Calculated properties

| formula | symmetry | case | functional | remark | result |
|---|---|---|---|---|---|
| ZnBi2F8 (zinc bismuth fluoride) | C2/m | (010)-oriented surface, thickness t = 11.0 Å | HISS | doubtful: the cell may not be fully relaxed | E_vac − E_CBM 2.7 eV |
| Mg5MnS6 (magnesium manganese sulfide) | C2/m | Se on the S site (site 1 of 2), doped with 16.7% selenium | DFT-HSE06 | - | unit-cell edge length a 6.424 Å; b 11.13 Å; unit-cell parameter c 6.422 Å; average bond length at the dopant site (6 nearest neighbors) 2.678 Å; ΔV_atom/V_atom 2.689 % |
| Rh2Co | - | (0001) film, about 13 Å thick ({111} on the underlying cubic axes), with Ru for the outermost Rh | DFT-PBEsol | - | magnetic moment 0.6 μ_B/atom |
| ordered Zr4NiAl0.5Ga0.5 | P422 | - | DFT-HSE06 | - | formation energy from the elements -0.3 eV/atom |